| Formula | Symmetry | Case | Method | Result |
|---|---|---|---|---|
| Cu2Ge3O8 | #12 | temperature: 300 K | r2SCAN | lattice thermal conductivity 11 W/(m K); isotopically pure lattice thermal conductivity 11 W/(m K); lattice thermal conductivity in 100 nm grains 6.4 W/(m K); lattice thermal diffusivity 3.7 mm²/s; isochoric heat capacity 2.92 MJ/(m³ K); heat capacity weighted anharmonic linewidth percent of frequency 1.8 |
| BSeF | P3m1 | at 600 K | r2SCAN+rVV10 | lattice thermal conductivity (a) 8.6 W/(m K); lattice thermal conductivity (b) 8.6 W/(m K) |
| USb2O6 | #12 | temperature: 600 K | r2SCAN+rVV10 | lattice thermal conductivity 2.8 W/(m K); isotopically pure lattice thermal conductivity 2.8 W/(m K); lattice thermal conductivity in 100 nm grains 2.3 W/(m K); lattice thermal diffusivity 1.0 mm²/s; isochoric heat capacity 2.63 MJ/(m³ K); heat capacity weighted anharmonic linewidth percent of frequency 6.4 |
| germanium-III | - | temperature: 600 K | r2SCAN | lattice thermal conductivity (a) 9.1 W/(m K); lattice thermal conductivity (b) 9.1 W/(m K); lattice thermal conductivity (c) 6.5 W/(m K) |
| Sc2Nd2BaO7 | #136 | temperature: 600 K | r2SCAN | lattice thermal conductivity (a) 2.4 W/(m K); lattice thermal conductivity (b) 2.4 W/(m K); lattice thermal conductivity (c) 2.3 W/(m K) |
| KGe3As3 | #62 | temperature: 600 K | r2SCAN+rVV10 | lattice thermal conductivity (a) 0.66 W/(m K); lattice thermal conductivity (b) 2.6 W/(m K); lattice thermal conductivity (c) 0.27 W/(m K) |
| YGd7O12 | #24 | temperature: 600 K | r2SCAN | lattice thermal conductivity (a) 4.6 W/(m K); lattice thermal conductivity (b) 4.6 W/(m K); lattice thermal conductivity (c) 4.5 W/(m K) |
| Ba3Se2S | #71 | temperature: 600 K | r2SCAN+rVV10 | lattice thermal conductivity (a) 2.5 W/(m K); lattice thermal conductivity (b) 2.6 W/(m K); lattice thermal conductivity (c) 2.4 W/(m K) |
| SnZn2SiP4 | #82 | temperature: 300 K | r2SCAN | lattice thermal conductivity 28 W/(m K); isotopically pure lattice thermal conductivity 29 W/(m K); lattice thermal conductivity in 100 nm grains 6.5 W/(m K); lattice thermal diffusivity 16 mm²/s; isochoric heat capacity 1.73 MJ/(m³ K); heat capacity weighted anharmonic linewidth percent of frequency 0.83 |
| ordered Hg0.5Zn0.5Se | #31 | temperature: 300 K | r2SCAN+rVV10 | lattice thermal conductivity 1.0 W/(m K); isotopically pure lattice thermal conductivity 1.0 W/(m K); lattice thermal conductivity in 100 nm grains 0.87 W/(m K); lattice thermal diffusivity 0.64 mm²/s; isochoric heat capacity 1.56 MJ/(m³ K); heat capacity weighted anharmonic linewidth percent of frequency 5.7 |
| MoCu2Se4 | #121 | temperature: 600 K | r2SCAN+rVV10 | lattice thermal conductivity (a) 3.0 W/(m K); lattice thermal conductivity (b) 3.0 W/(m K); lattice thermal conductivity (c) 0.67 W/(m K) |
| SrCu2Te2O6Cl2 | #4 | temperature: 300 K | r2SCAN | lattice thermal conductivity 1.5 W/(m K); isotopically pure lattice thermal conductivity 1.5 W/(m K); lattice thermal conductivity in 100 nm grains 1.2 W/(m K); lattice thermal diffusivity 0.73 mm²/s; isochoric heat capacity 2.05 MJ/(m³ K); heat capacity weighted anharmonic linewidth percent of frequency 2.4 |